Formula & Space group & System & Functional & Remark & Result & experimental value \\
\hline
Ge$_{6}$STe$_{5}$ & Pm & neutral germanium vacancy (site 3 of 6), supercell size: 24 atoms & HSE06 & - & calculated E$_{LUMO}$ − E$_{HOMO}$ 0.000 eV & - \\
CdHg$_{3}$SeTe$_{3}$ & R3m & - & LDA & - & calculated E$_{LUMO}$ − E$_{HOMO}$ 0.000 eV & - \\
In$_{4}$Al$_{4}$As$_{5}$Sb$_{3}$ & Cm & neutral aluminum antisite on the arsenic site (site 3 of 5), supercell size: 32 atoms & HSE06 & - & calculated E$_{LUMO}$ − E$_{HOMO}$ 0.000 eV & - \\
Sn$_{2}$GeSi & I2$_{1}$2$_{1}$2$_{1}$ & phosphorus incorporated on the tin sublattice (next to 2 Ge and 2 Sn), substitution level 1/16 & LDA & - & calculated E$_{LUMO}$ − E$_{HOMO}$ 0.000 eV & - \\
InGaAsSb & Pmm2 & neutral indium antisite on the arsenic site (site 3 of 3), supercell size: 24 atoms & HSE06 & - & calculated E$_{LUMO}$ − E$_{HOMO}$ 0.000 eV & - \\
Ga$_{4}$Al$_{2}$P$_{5}$As & P3m1 & neutral gallium vacancy (site 1 of 4), supercell size: 36 atoms & LDA & - & calculated E$_{LUMO}$ − E$_{HOMO}$ 0.000 eV & - \\
Cs$_{2}$Au$_{2}$SnS$_{4}$ (cesium gold tin sulfide) & C2/c & gallium incorporated on the tin sublattice, substitution level 1/4 & GW (G₀W₀@r2SCAN) & - & calculated E$_{LUMO}$ − E$_{HOMO}$ 1.928 eV & - \\
Cd3Hg3S4Te2 & P3m1 & neutral Hg vacancy (site 3 of 3), 48-atom cell & AM05 & - & calculated E$_{LUMO}$ − E$_{HOMO}$ 0.000 eV & - \\
ZrSn$_{3}$SSe$_{7}$ & P1 & tellurium incorporated on the selenium sublattice (site 1 of 7), substitution level 1/14 & HISS & - & calculated E$_{LUMO}$ − E$_{HOMO}$ 0.063 eV & - \\
stannite Cu$_{2}$ZnGeTe$_{4}$ & - & palladium incorporated on the copper sublattice, x_Pd = 25% & r2SCAN & - & calculated E$_{LUMO}$ − E$_{HOMO}$ 0.000 eV & - \\
Ge$_{2}$Sb$_{4}$STe$_{7}$ & Pm & neutral native germanium interstitial, supercell size: 28 atoms & LDA & - & calculated E$_{LUMO}$ − E$_{HOMO}$ 0.000 eV & - \\
BiSb$_{5}$Te$_{9}$ & P3m1 & neutral bismuth antisite on the antimony site (site 1 of 5), supercell size: 45 atoms & SCAN & - & calculated E$_{LUMO}$ − E$_{HOMO}$ 0.167 eV & - \\
Ga$_{2}$Al$_{4}$As$_{3}$Sb$_{3}$ & Pm & neutral aluminum vacancy (site 3 of 4), supercell size: 24 atoms & PBEsol & - & calculated E$_{LUMO}$ − E$_{HOMO}$ 0.000 eV & - \\
Pb$_{4}$Sn$_{2}$Se$_{5}$Te & P3m1 & antimony incorporated on the lead sublattice (site 1 of 4), substitution level 1/12 & PBEsol & - & calculated E$_{LUMO}$ − E$_{HOMO}$ 0.000 eV & - \\
alpha-Zr$_{2}$N$_{2}$S & - & phosphorus incorporated on the nitrogen sublattice, substitution level 1/12 & AM05 & - & calculated E$_{LUMO}$ − E$_{HOMO}$ 0.120 eV & - \\
CuInAl4O8 & F-43m & neutral Al vacancy, 28-atom cell & HSE06 & - & calculated E$_{LUMO}$ − E$_{HOMO}$ 0.000 eV; net magnetic moment of the simulation cell (spin only) 3 Bohr magnetons; maximum atom-resolved spin moment 0.837 Bohr magnetons & - \\
In7NiSe8 & Cm & far pair & HSE06 & - & calculated E$_{LUMO}$ − E$_{HOMO}$ 0.110 eV; net magnetic moment of the simulation cell (spin only) 2 Bohr magnetons; maximum atom-resolved spin moment 1.125 Bohr magnetons & - \\
In$_{2}$PAs & I2$_{1}$2$_{1}$2$_{1}$ & - & LDA & - & calculated E$_{LUMO}$ − E$_{HOMO}$ 0.019 eV & - \\
orthorhombic calcium zirconate & Pnma & arsenic incorporated on the oxygen sublattice (4-fold site), substitution level 1/24 & DD-RSH-CAM & - & calculated E$_{LUMO}$ − E$_{HOMO}$ 2.426 eV; net magnetic moment of the simulation cell (spin only) 1 Bohr magnetons; maximum atom-resolved spin moment 0.380 Bohr magnetons & - \\
2H-copper aluminum oxide & - & phosphorus incorporated on the copper sublattice, substitution level 1/8 & HSE06 & - & calculated E$_{LUMO}$ − E$_{HOMO}$ 0.000 eV & - \\
Ga$_{8}$PAs$_{4}$Sb$_{3}$ & R3m & neutral phosphorus antisite on the antimony site (site 1 of 3), supercell size: 48 atoms & r2SCAN & - & calculated E$_{LUMO}$ − E$_{HOMO}$ 0.000 eV & - \\
Mn-Co-Al compound Mn$_{2}$CoAl & F$\bar{4}$3m & rhodium incorporated on the cobalt sublattice, substitution level 1/8 & HSE06 & doubtful: the moment doesn't fit the electron count, so bands are partly filled on this k-mesh & calculated E$_{LUMO}$ − E$_{HOMO}$ 0.000 eV; net magnetic moment of the simulation cell (spin only) 64.75 Bohr magnetons; maximum atom-resolved spin moment 3.801 Bohr magnetons & - \\
2H-molybdenum disulfide & P6$_{3}$/mmc & potassium incorporated on the molybdenum sublattice, substitution level 1/8 & vdW-DF3-opt1 & - & calculated E$_{LUMO}$ − E$_{HOMO}$ 0.000 eV & - \\
CaAuAs (calcium gold arsenide) & P6$_{3}$mc & - & HSE06 & - & calculated E$_{LUMO}$ − E$_{HOMO}$ 0.164 eV & - \\
YAsS & Pnma & Se substituting for S, 1 in 16 & vdW-DF3-opt2 & - & calculated E$_{LUMO}$ − E$_{HOMO}$ 0.131 eV & - \\
Sn$_{3}$Ge$_{11}$Si$_{2}$ & P3m1 & indium incorporated on the tin sublattice (site 1 of 3), substitution level 1/9 & HSE06 & - & calculated E$_{LUMO}$ − E$_{HOMO}$ 0.000 eV & - \\
ZrSnS$_{3}$Se & P3m1 & lanthanum incorporated on the zirconium sublattice (site 2 of 2), substitution level 1/6 & rev-vdW-DF2 & - & calculated E$_{LUMO}$ − E$_{HOMO}$ 0.000 eV & - \\
CuAu-ordered copper indium sulfide & P$\bar{4}$m2 & titanium incorporated on the indium sublattice, substitution level 1/8 & HSE06 & - & calculated E$_{LUMO}$ − E$_{HOMO}$ 1.352 eV; net magnetic moment of the simulation cell (spin only) 1 Bohr magnetons; maximum atom-resolved spin moment 0.828 Bohr magnetons & - \\
Ge$_{2}$VF$_{8}$ & C2/m & neutral fluorine vacancy (next to 1 Ge and 1 V), supercell size: 33 atoms & HSE06+D3(BJ) & doubtful: the k-mesh, or the interpolation on it, may be too coarse & calculated E$_{LUMO}$ − E$_{HOMO}$ 0.095 eV & - \\
Ag$_{2}$ZnSiO$_{4}$ & Pc & rhenium incorporated on the zinc sublattice, substitution level 1/4 & PBEsol & doubtful: two programs disagree under PBEsol & calculated E$_{LUMO}$ − E$_{HOMO}$ 0.172 eV & - \\
magnesium germanium phosphide (MgGeP$_{2}$) & I$\bar{4}$2d & selenium incorporated on the germanium sublattice, x_Se = 25% & PBEsol & - & calculated E$_{LUMO}$ − E$_{HOMO}$ 0.137 eV; calculated largest gap near E$_{F}$ 0.231 eV & undoped MgGeP2 (sphalerite, F-43m): band gap = 2.0 eV \\
Rb$_{2}$PdCl$_{3}$I & Amm2 & - & HSE06 & - & calculated E$_{LUMO}$ − E$_{HOMO}$ 2.270 eV & - \\